Simulation summary

According to DFT-r2SCAN, Hg1 Na2 S3 Se1 Si1 in Cm has a calculated band-gap energy of 1.44 eV. At the N12 level, Ti2Ta3V3 in Immm (at 20 GPa) shows a density of electronic states g(E) within roughly 0.2 eV on either side of the Fermi level of 1.515 states/eV per atom. According to SevenNet-0+D3(BJ) (machine-learned potential), Be1 Mg2 Se1 Te2 in Imm2 has a bulk modulus B of 50 GPa. According to DFT-r2SCAN, Mg4 Pt2 Sr1 Y1 in Amm2 (+2% [100] uniaxial strain) has a d$_{max}$ from Y to its first coordination shell of 3.492 Å and an average Poisson strain of -0.588 %. At the DD-r2SCANH level, Al2 In1 N4 Sc1 in Cmmm (external pressure of 1.5 GPa) shows a calculated band-gap energy of 3.62 eV. According to PET-OMat-S+D3(BJ) (machine-learned potential), C1 Cl1 N1 in Pmmn has a lowest q = 0 optical phonon frequency ν$_{opt}$ (minus sign if imaginary) of 58.51 cm-1. According to DFT-PBEsol, SrRh2S6 in P-31m has a c$_{33}$ of 122.6 GPa, a c$_{44}$ of 17.77 GPa, a Poisson's ratio (Voigt–Reuss–Hill average) of 0.382, an isotropic aggregate V$_{P}$ of 5.180 km s⁻¹, a shear sound speed (polycrystalline) of 2.261 km s⁻¹ and a Debye temperature from elastic constants of 283.3 K. According to EAM (force field), Al2 Ni3 Pd1 Ti2 in P3m1 (-1% [1-100] uniaxial strain) has an E$_{strained}$ − E$_{unstrained}$ of 0.199 meV atom⁻¹ and a uniaxial stress σ (positive in tension) of -0.411 GPa. According to HSE06+D3, tetragonal CHN (external pressure of 2 GPa) has a calculated band-gap energy of 8.02 eV. At the DFT-PBEsol level, Hf1 Pd1 Si4 Zr2 in Pm shows a calculated band-gap energy of 0.00 eV. According to rVV10, C$_{18}$H$_{14}$O$_{2}$S$_{2}$ in P-1 has a formation energy of -0.13 eV/atom. According to DFT-r2SCAN, Ga4 La5 in C2/m has a V/N of 28.6 A^3/atom. According to PET-OMAD-S (machine-learned potential), Cd5 S2 Se1 Te2 in Cm has a bulk modulus B of 49 GPa. According to DFT-PBEsol, Co1 Ga1 La1 Si1 in Cmcm (remark: without LO-TO splitting) has a highest phonon wavenumber at q = 0 (without LO–TO splitting) of 323 cm-1. At the DFT-HSE06 level, MgSc5Cu3Ni3 in Imm2 (remark: doubtful: it includes the strain energy of another functional's geometry) shows a formation energy of -0.34 eV/atom. According to r2SCAN+SOC, MoBr3 in Pm-3m (remark: not the ground state; doubtful: the run may have ended in a false, metastable or unconverged electronic or spin state) has a magnetic moment of 0.00 Bohr magnetons per atom. At the MACE-MPA-0 (machine-learned potential) level, Ge1 Ni1 Ta1 in P4/nmm shows a formation energy of -0.37 eV/atom. At the DFT-r2SCAN level, As1 Ga5 In1 Sb5 in P3m1 (+1.2% [0001] uniaxial strain) shows a V/N of 29.0 A^3/atom. At the rVV10 level, Re1 S4 V1 in Cm (external pressure of 4 GPa) shows a V/N of 16.7 A^3/atom. At the DFT-r2SCAN level, As1 Cr1 Zr1 in Pnma (fixed ZrCrP cell) shows a bulk modulus B of 192 GPa. At the WC level, Co1 Y3 Zn2 in P4/mmm (external pressure of 3 GPa) shows a magnetic moment of 0.07 Bohr magnetons per atom. According to DFT-r2SCAN, O1 Pb2 Se1 in P4/nmm has a reciprocal of the direction-averaged inverse hole effective mass of 0.789 m0. According to OFR2, Ga1 Li2 Se4 Tl1 in Aem2 (remark: doubtful: it includes the strain energy of another functional's geometry) has a formation energy of -0.78 eV/atom. At the OFR2 level, Co7Sn in Fm-3m shows a magnetic moment of 1.30 Bohr magnetons per atom.